compound & symmetry & case & functional & result \\
\hline
(11-27)[1-100] symmetric tilt grain boundary of hcp Ru & - & - & DFT-r2SCAN & shortest Ru-Ru distance 2.37 Å \\
ruthenium aluminide (RuAl) & Pm-3m & in shear on (110) along [1-10], other stresses relaxed & DFT-r2SCAN & shortest Ru-Ru distance (among the unstrained crystal's neighbours, at the highest stress) 2.72 Å; longest Ru-Ru distance (among the unstrained crystal's neighbours, at the highest stress) 3.41 Å; shortest Al-Al distance (among the unstrained crystal's neighbours, at the highest stress) 2.72 Å; longest Al-Al distance (among the unstrained crystal's neighbours, at the highest stress) 3.41 Å; shortest Ru-Al distance (among the unstrained crystal's neighbours, at the highest stress) 2.59 Å; longest Ru-Al distance (among the unstrained crystal's neighbours, at the highest stress) 2.66 Å \\